Calculated properties

single Ta atom on suspended single-layer GaS with one V_S in the top face was studied in rev-vdW-DF2 on r²SCAN+rVV10 geometries (remark: not checked against measurements; the top is a crossing of two electronic states; a trap on the path costs more to leave; from below, a trap on the path costs more to leave; assumes that the spin changes freely; this method shows no barrier at that structure), where its out-of-plane diffusion barrier across the sheet from the bottom side, from the landing site equals -0.10 eV.
V/1H-MoS2 free-standing monolayer with one S2 double vacancy, both S atoms of a column removed (one V atom) was studied in r²SCAN+rVV10 (remark: not checked against measurements), where its through-plane migration barrier across the sheet from the landing site equals 2.68 eV.
Within rev-vdW-DF2 on r²SCAN+rVV10 geometries, one Pb atom on suspended graphene containing a single C vacancy (remark: not checked against measurements) is found to have a through-plane migration barrier across the sheet from the landing site of 5.95 eV.
single Mo atom on suspended single-layer GaSe with one V_Se in the top face was studied in r²SCAN+rVV10 (remark: not checked against measurements; the top is a crossing of two electronic states; a trap on the path costs more to leave; from below, a trap on the path costs more to leave; leaving the opening costs more), where its crossing barrier from the upper face to the lower face, with the landed adatom as initial state equals 1.98 eV and its out-of-plane diffusion barrier across the sheet from the bottom side, from the landing site equals 0.30 eV.
Within r²SCAN+rVV10, individual Ga atom on a free-standing graphene membrane with one C vacancy, its 3 undercoordinated neighbours replaced by N (remark: not checked against measurements; leaving the opening costs more) is found to have a through-plane migration barrier across the sheet from the landing site of 3.02 eV.
Fe/1H-MoTe2 free-standing monolayer with one Te2 double vacancy, both Te atoms of a column removed (one Fe atom) was studied in rev-vdW-DF2 on r²SCAN+rVV10 geometries (remark: not checked against measurements; leaving the opening costs more), where its through-plane migration barrier across the sheet from the landing site equals 0.70 eV.
single Ag atom on freestanding 1H-WSe2 monolayer with two adjacent Se column vacancies (four Se atoms missing) was studied in rev-vdW-DF2 on r²SCAN+rVV10 geometries (remark: not checked against measurements), where its through-plane migration barrier across the sheet from the landing site equals 2.10 eV.
Cu single atom on a free-standing 1H-MoTe2 monolayer with a single O-for-Te substitution in the top Te layer was studied in RPBE on r²SCAN+rVV10 geometries (remark: not checked against measurements), where its crossing barrier from the upper face to the lower face, with the landed adatom as initial state equals 0.95 eV and its out-of-plane diffusion barrier across the sheet from the bottom side, from the landing site equals 0.94 eV.
Within RPBE on r²SCAN+rVV10 geometries, Al adatom on free-standing 1H-phase MoS2 monolayer with three missing S columns about a single ring (remark: not checked against measurements; leaving the opening costs more) is found to have a through-plane migration barrier across the sheet from the landing site of 1.27 eV.
one Li atom on free-standing pristine monolayer 1T-HfSe2 was studied in HSE06+rVV10 on r²SCAN+rVV10 geometries (remark: not checked against measurements; may not be converged), where its through-plane migration barrier across the sheet from the landing site equals 3.36 eV.
single Co atom on suspended h-BN monolayer with a tetravacancy centred on one N whose 6 edge atoms are substituted by O was studied in r²SCAN+rVV10 (remark: not checked against measurements; assumes that the spin changes freely), where its through-plane migration barrier across the sheet from the landing site equals 0.69 eV.
Ni/1T-HfS2 monolayer with one upper-face S monovacancy (one Ni atom, no substrate) was studied in HSE06+rVV10 on r²SCAN+rVV10 geometries (remark: not checked against measurements), where its crossing barrier from the upper face to the lower face, with the landed adatom as initial state equals 1.68 eV and its out-of-plane diffusion barrier across the sheet from the bottom side, from the landing site equals 1.61 eV.